According to r²SCAN+D3(BJ)-ATM, a neutral Au vacancy in CaAuBi in Cmc21 (24-atom cell, from the pure elements) (remark: doubtful: it includes the strain energy of another functional's geometry) has a formation energy of 0.44 eV.
According to r2SCAN, a neutral Si vacancy (site 2 of 4) in GeSi7 in P2/c (32-atom cell, Si-rich) has a formation energy of 3.88 eV.
At the MS-PBEl level, a neutral Pt vacancy in Ca6RhPt in P-31c (32-atom cell, from the pure elements) (remark: doubtful: it includes the strain energy of another functional's geometry) shows a formation energy of 1.74 eV.
According to r2SCAN, a neutral O vacancy defect (next to 1 Mo, 1 Nb and 1 V) in Mo2 Nb1 O8 V1 in Cmmm, #65 (24-atom cell, from the pure elements) (remark: not the ground state) has a formation energy of 5.61 eV.
At the PET-OMat-S (machine-learned potential) level, a neutral Y vacancy (next to 1 Ag, 12 Ni and 3 Y) in Y3Ni8Ag in Cm (36-atom cell, from the pure elements) shows a formation energy of 2.15 eV.
According to HSE06, a neutral Zn vacancy in Ti2Rh9Zn in P4/mmm (48-atom cell, from the pure elements) (remark: doubtful: it includes the strain energy of another functional's geometry) has a formation energy of 2.93 eV.
According to MACE-MPA-0 (machine-learned potential), a neutral In interstitial in Hf1 In1 Mg2 in P4/mmm, #123 (32-atom cell, from the pure elements) has a formation energy of 2.14 eV.
At the r2SCAN level, a neutral N interstitial in Ca4 Mg1 in Cc, #9 (30-atom cell, Ca-rich) shows a formation energy of -2.25 eV.
At the r2SCAN level, neutral antisite Cs on the K sublattice in ordered Cs$_{0.75}$K$_{0.25}$Cl in Cmmm, #65 (32-atom cell, from the pure elements) shows a formation energy of -0.14 eV.
At the r2SCAN level, neutral antisite In on the vanadium sublattice in In1 Ni5 V1 in P4/mmm, #123 (28-atom cell, from the pure elements) shows a formation energy of 1.13 eV.
At the PBEsol level, a neutral Mo-on-Ti antisite in TiMoCN in P63mc (32-atom cell, from the pure elements) shows a formation energy of 0.56 eV.
At the r²SCAN+SOC level, a neutral N vacancy defect (next to 1 Hf and 5 Ti) in C1 Hf1 N3 Ti3 in Amm2, #38 (32-atom cell, from the pure elements) (remark: doubtful: it includes the strain energy of another functional's geometry) shows a formation energy of 3.18 eV.
According to PBEsol, a neutral Ga interstitial in C1 Ga1 Ti3 in Pm$\bar{3}$m, #221 (40-atom cell, from the pure elements) has a formation energy of 3.79 eV.
According to MACE-MPA-0 (machine-learned potential), a neutral V-on-Fe antisite in VFeSb in P63/mmc (36-atom cell, from the pure elements) has a formation energy of 0.07 eV.
According to MACE-MPA-0+D3(BJ) (machine-learned potential), neutral antisite S on the Ni sublattice (site 2 of 2) in Ni3 Rb2 S4 in Fmmm, #69 (36-atom cell, from the pure elements) has a formation energy of 1.51 eV.
According to HSE06, neutral antisite In on the Au sublattice (site 3 of 7) in Au12 Cu1 In3 in Amm2, #38 (32-atom cell, from the pure elements) (remark: doubtful: it includes the strain energy of another functional's geometry) has a formation energy of -0.31 eV.
At the PBEsol level, neutral antisite Sb on the Ga sublattice (site 2 of 2) in ordered Ga$_{0.5}$Al$_{0.5}$Sb in P$\bar{4}$m2, #115 (48-atom cell, from the pure elements) shows a formation energy of 1.78 eV.
According to LDA, a neutral H interstitial in B2 Ni1 Ru2 in P4/mbm, #127 (40-atom cell, from the pure elements) (remark: doubtful: it includes the strain energy of another functional's geometry) has a formation energy of 0.10 eV.
At the HSE06 level, a neutral Nb vacancy defect in Mn4 Nb1 Zr1 in F$\bar{4}$3m, #216 (24-atom cell, from the pure elements) (remark: doubtful: it includes the strain energy of another functional's geometry) shows a formation energy of 3.96 eV.
According to HSE06, a neutral Sr vacancy defect (site 2 of 3) in ordered Sr$_{0.75}$Ca$_{0.25}$Ag in P4/mmm, #123 (32-atom cell, from the pure elements) (remark: doubtful: it includes the strain energy of another functional's geometry) has a formation energy of 1.31 eV.
According to r2SCAN, a neutral P-on-Al antisite (site 2 of 3) in Al6P5Sb in C2 (36-atom cell, from the pure elements) has a formation energy of 2.98 eV.
According to PET-MAD-S 1.6 (machine-learned potential), a neutral P interstitial in P6 Pd5 Pt1 Sr4 in Immm, #71 (32-atom cell, from the pure elements) has a formation energy of 2.47 eV.
According to HSE06, a neutral Ge vacancy in Zr3CuAl3Ge2 in P-62m (27-atom cell, from the pure elements) (remark: doubtful: it includes the strain energy of another functional's geometry) has a formation energy of 3.13 eV.
At the rMS-RPBEl level, a neutral Cl interstitial in Cl3 Tc1 in C2/m, #12 (32-atom cell, Cl-rich) (remark: doubtful: it includes the strain energy of another functional's geometry) shows a formation energy of 2.69 eV.
According to BEEF-vdW, a neutral Bi vacancy defect (site 2 of 2) in As1 Bi2 Sb1 Sc4 in P2/m, #10 (32-atom cell, from the pure elements) (remark: doubtful: it includes the strain energy of another functional's geometry) has a formation energy of 2.16 eV.
At the PET-OMat-S (machine-learned potential) level, neutral antisite Hg on the Te sublattice (site 4 of 6) in Cd3 Hg1 Te6 Zn2 in P3m1, #156 (36-atom cell, from the pure elements) shows a formation energy of 2.35 eV.
At the r2SCAN level, a neutral Si vacancy defect in Cu2 Pd1 Si1 Te4 in I$\bar{4}$2m, #121 (32-atom cell, from the pure elements) shows a formation energy of 1.34 eV.
At the optB88-vdW level, a neutral S vacancy (site 2 of 4) in MgCd5S4Te2 in P3m1 (36-atom cell, from the pure elements) (remark: doubtful: it includes the strain energy of another functional's geometry) shows a formation energy of 2.76 eV.
At the mBEEF level, a neutral La vacancy defect (7-fold site) in Ge1 La3 Pt3 in P$\bar{1}$, #2 (28-atom cell, from the pure elements) (remark: doubtful: it includes the strain energy of another functional's geometry) shows a formation energy of 3.06 eV.
According to PET-OMAD-S (machine-learned potential), neutral antisite In on the Zr sublattice (site 1 of 2) in In1 Zr3 in I4/mmm, #139 (36-atom cell, Zr-rich) has a formation energy of 0.92 eV.
According to PBEsol, a neutral Pd-on-La antisite in La2IrPd3Ga4 in P-4m2 (30-atom cell, from the pure elements) has a formation energy of 2.94 eV.
According to r2SCAN, a neutral Ga vacancy defect (site 4 of 4) in Al3 As1 Ga4 Sb6 in P1, #1 (42-atom cell, from the pure elements) has a formation energy of 2.54 eV.